Simulation summary

crystal  symmetry  case  functional  remark  ionization potential [eV]
SnZrBr6  C2/m  sheet, 1 layer  MGGAC  -  6.68
BaPbCl4  P4/mmm  (101) surface, 16.3 Å film  optB88-vdW  -  6.93
InGa₂As₂Sb(010) surface  Cm  t_film = 8.4 Å  DFT (PBEsol)  -  4.85
LaNiSb(112̄0) surface  P6₃/mmc  t_film = 8.7 Å  DFT (r2SCAN)  -  3.84
Ga₄TeS₃  Cm  two-dimensional crystal, 2 ML  SCAN  doubtful  4.93
GdPdSb  -  thin (101̄0)-oriented layer, ~8 Å thick  hybrid DFT (HSE06)  -  4.49
Cd₄S₃Te(112̄0) surface  R3m  t_film = 10.6 Å  DFT (r2SCAN)  -  5.67
LiCaCoH6  F-43m  (110) surface, 7.1 Å film  DFT (r2SCAN)  -  5.21